DFT results

| Formula | Symmetry | Case | Functional | Remark | Result |
|---|---|---|---|---|---|
| NbTaSiGe | Pmm2, No. 25 | - | PET-MAD-S 1.6 (machine-learned potential) | without LO-TO splitting | highest optical phonon frequency at Γ 357 cm⁻¹ |
| B3N2P | I-4m2, No. 119 | - | DFT (PBEsol) | - | ΔE_f -0.62 eV atom⁻¹ |
| TiW2C2Si | Amm2, No. 38 | - | optPBE-vdW | doubtful: it includes the strain energy of another functional's geometry | ΔE_f -0.14 eV atom⁻¹ |
| ZnPdZr4 | P4/mmm, No. 123 | - | HSE06 hybrid DFT | - | density of states within about 0.2 eV of the Fermi energy 0.515 states/eV per atom |
| Al3Co3V2NbLi3 | Imm2, No. 44 | - | PET-OMat-S+D3(BJ) (machine-learned potential) | - | ΔE_f -0.33 eV atom⁻¹ |
| TiSi2C3 | Pmm2, No. 25 | - | HSE06 hybrid DFT | - | average volume per atom 11.2 A^3/atom |
| InCdPS | R3m, No. 160 | - | SG4 | - | average volume per atom 25.1 A^3/atom |
| B19 PtTi | Pmma, No. 51 | applied [100]–[010] shear of +3.38% | MEAM (force field) | - | minimum optical phonon frequency ω_min at the Γ point (imaginary modes negative) 96.44 cm⁻¹ |
| TaNbPt2Pd8 | C2/m | +1.5% uniaxial strain along [100] | HSE06 hybrid DFT | - | average volume per atom 15.3 A^3/atom |
| Ca4SeTe3 | Cmmm, No. 65 | - | mBEEF | - | average volume per atom 31.8 A^3/atom |
| SrBaTe2 | R-3m, No. 166 | +1.5% [11-20] uniaxial strain | HSE06 hybrid DFT | - | calculated electronic band gap 2.32 eV |
| SnZn2PdBa | Imm2, No. 44 | pressurized to 2 GPa | DFT (PBEsol) | - | calculated electronic band gap 0.00 eV |
| Sn2PbSrO6 | R3, No. 146 | - | DFT (PBEsol) | - | ⟨ε_∞⟩ 4.780; orientationally averaged refractive index in the long-wavelength limit 2.186; double refraction (n_e − n_o) -0.013 |
| Zn4MgS5 | I-4, No. 82 | - | HSE06 hybrid DFT | - | calculated electronic band gap 3.59 eV |
| InSr2NaI4Br2 | P1, No. 1 | - | DFT (PBEsol) | - | static dielectric constant 9.0 |
| Pb2RhRuBa2 | P-4m2, No. 115 | - | DFT (PBEsol) | - | elastic stiffness coefficient c33 42.02 GPa; elastic stiffness coefficient c44 9.30 GPa; Hill-averaged Poisson ratio 0.292; longitudinal acoustic velocity (polycrystalline average) 2.706 km/s; polycrystalline shear wave velocity 1.468 km/s; θ_D^el 159.3 K |
| LuRb3Br4Cl2 | P-1, No. 2 | - | r2SCAN meta-GGA | - | average volume per atom 37.7 A^3/atom |
| BaSrCu3O5 | Amm2 | - | DFT (PBEsol) | - | ΔE_f -1.49 eV atom⁻¹ |
| Li2InGaS4 | I-4 | - | HSE06 hybrid DFT | - | calculated electronic band gap 3.69 eV |
| rocksaline MoMgN2 | - | -1% [0001] uniaxial strain | HSE06 hybrid DFT | - | calculated electronic band gap 1.11 eV |
| Ta6O | C2/m | +2.4% biaxial strain in the (001) plane | DFT (PBEsol) | - | average volume per atom 16.4 A^3/atom |
| Zr2W3N5 | P-6m2 | on the lattice of Ti2W3N5 | HSE06 hybrid DFT | - | density of states within about 0.2 eV of the Fermi energy 0.176 states/eV per atom |
| Pd2CaRaO6 | P3m1, No. 156 | - | r2SCAN+D3(BJ) | - | minimum optical phonon frequency ω_min at the Γ point (imaginary modes negative) -107.4 cm⁻¹; ⟨ε_∞⟩ 5.210; orientationally averaged refractive index in the long-wavelength limit 2.283 |
| In2GaAsBi2 | I-4m2, No. 119 | - | DFT (PBEsol) | - | ΔE_f 0.00 eV atom⁻¹ |